Simulation summary

Crystal; System; Method; PAW-sphere p spin population of the atom [electrons]
AlN; lithium atom occupying an aluminum lattice site (LiAl), charge 0, spin 1, about Cs symmetry, nucleus: N with 3 Al at 1.89 to 1.91 Å and 1 Li at 2.20 Å, with the most spin, mean of 2 alike; hybrid DFT (HSE06); 0.483